PET-MAD-S 1.6+D3(BJ) (machine-learned potential) gives ordered In$_{0.25}$Ga$_{0.75}$Te$_{0.5}$S$_{0.5}$ in P3m1 (+2.25% shear strain between [1-100] and [11-20]) a lowest zone-center optical phonon frequency (negative if imaginary) of 20.61 cm-1. DFT (PBEsol) predicts that NbHf$_{2}$C$_{3}$ in P$\bar{3}$m1 has a lowest zone-center optical phonon frequency (negative if imaginary) of 121.7 cm-1, an ab-plane electron-phonon resistivity at 300 K of 23.43 uOhm cm, a phonon-limited electrical resistivity ρ$_{c}$ at 300 K of 20.48 uOhm cm, an e-ph coupling constant of 0.467 and a mean free path of electrons at 300 K of 6.521 nm. HISS gives Al$_{2}$In$_{5}$P$_{4}$As$_{3}$ in R3m a lowest zone-center optical phonon frequency (negative if imaginary) of 32.89 cm-1. PET-OMat-S (machine-learned potential) gives Al3PAs2 in Cmc21 a lowest zone-center optical phonon frequency (negative if imaginary) of 78.11 cm-1, a mean κ$_{lat}$ (T = 300 K) of 34.77 W m-1 K-1 and a mean κ$_{lat}$ of the monoisotopic crystal at T = 300 K of 34.77 W m-1 K-1. r2SCAN meta-GGA predicts that Ga5AlN2P4 in P3m1 has a lowest zone-center optical phonon frequency (negative if imaginary) of 53.30 cm-1. DFT (PBEsol) gives NbSiP in P4/nmm (+4.5% shear strain between [001] and [110]) a lowest zone-center optical phonon frequency (negative if imaginary) of 132.4 cm-1. DFT-LDA gives MgAg$_{2}$GeTe$_{4}$ in I$\bar{4}$ a lowest zone-center optical phonon frequency (negative if imaginary) of 24.92 cm-1. r2SCAN meta-GGA predicts that niobium disilicide in Cmcm (+2.4% biaxial strain in the (001) plane) has a lowest zone-center optical phonon frequency (negative if imaginary) of 91.44 cm-1. r2SCAN meta-GGA predicts that lanthanum arsenate in I4$_{1}$/amd has a lowest zone-center optical phonon frequency (negative if imaginary) of 88.55 cm-1. DFT (PBEsol) predicts that PtIr$_{2}$ in Immm (on the lattice of Ir2Ni) has a lowest zone-center optical phonon frequency (negative if imaginary) of 145.8 cm-1, an e-ph coupling constant of 0.333 and a mean free path of electrons at 300 K of 9.924 nm. r2SCAN meta-GGA predicts that AlCd$_{8}$ in I4/mmm has a lowest zone-center optical phonon frequency (negative if imaginary) of 44.99 cm-1. r2SCAN meta-GGA predicts that Zn4InGaO7 in P63/mmc (+2.4% biaxial strain in the (0001) plane, other dimensions held) has a lowest zone-center optical phonon frequency (negative if imaginary) of 27.19 cm-1, an ε$_{∞}$ (isotropic average) of 4.262 and a n$_{avg}$ (long-wavelength limit, mean over directions) of 2.064.